According to DFT (r2SCAN), Cu2MnFeO4 (space group C2/c) has a max. atomic spin moment ms of 4.310 μ_B. According to optB88-vdW, Sc2TiBiO6 (space group R3) has a max. atomic spin moment ms of 0.314 μ_B. At the PBE+U level, monoclinic Na4Li3Mn5O12 (space group C2/m, monoclinic) shows a max. atomic spin moment ms of 3.900 μ_B. According to PBE+U, Cd2FeV2O8 (space group Cmce) has a max. atomic spin moment ms of 3.740 μ_B. At the MS2 level, rhombohedral SnSiMoO6 (space group R3, rhombohedral) shows a max. atomic spin moment ms of 1.691 μ_B. According to DFT (r2SCAN), K2NiF4-type Sr2MnO4 has a max. atomic spin moment ms of 2.732 μ_B. Experimentally, it has an ordered moment of 2.42 μB (K2NiF4 type, for Mn, along c, neutron diffraction). According to DFT (PBEsol), cubic BaSrFeBiO6 (space group F-43m, cubic) (at p = 4 GPa) (remark: not the ground state) has a max. atomic spin moment ms of 2.278 μ_B. According to PBE+U, monoclinic Rb2VCrF8 (space group P2/c, monoclinic) has a max. atomic spin moment ms of 2.910 μ_B. According to DFT (PBE), tetragonal Nb4FeGe (space group P4/mcc, tetragonal) has a max. atomic spin moment ms of 0.000 μ_B. According to PBE+U, triclinic NiNbO3 (space group P1, triclinic) has a max. atomic spin moment ms of 1.740 μ_B. At the RPBE level, a two-dimensional crystal of MnTiO2Br2 shows a max. atomic spin moment ms of 4.228 μ_B. According to DFT (PBE), monoclinic Cs2Fe2Cl3I3 (space group Cm, monoclinic) has a max. atomic spin moment ms of 3.360 μ_B.